DFT results

zinc-blende SiGe (space group F-43m), Cu on Si's site, an ordered alloy, charge 0, spin 1/2, about Cs symmetry, nucleus: Ge with 1 Cu at 2.39 Å and 3 Si at 2.39 to 2.40 Å, with the most spin
functional: HSE
remark: not the lowest state that a search found; not HSE06's ground state; probably depends on the cell's size; a mean over unlike nuclei or directions; sensitive to the k-mesh; rough, as it's sensitive to the k-mesh; the isotropic part lacks core polarization
isotropic ⁷³Ge hyperfine coupling a: -62.5 MHz
axial ⁷³Ge hyperfine coupling b (A∥ = a + 2b): -12.8 MHz